Computed values

Task: estimate the r2SCAN meta-GGA result for an O atom (bonded to 1 In, 1 Ga and 1 Zn; 2.93 Å from the defect) at an O vacancy holding one H (charge -1; as H on metal; the missing O was bonded to 3 In and 1 Ga; nearest metals Zn at 1.4 Å, In at 1.8 Å, In at 2.3 Å, Ga at 3.0 Å and Ga at 3.5 Å) in low-density amorphous InGaZnO4 (5.53 g/cm³) (remark: such values missed their lab check; a learned potential made the glass; metals trap two of the electrons, and in HSE06 such forms are almost never as stable as charge +1; includes a lasting rearrangement of the glass).
Answer: NQCC C_Q for ¹⁷O 4.53 MHz and asymmetry parameter of the nuclear quadrupole interaction 0.50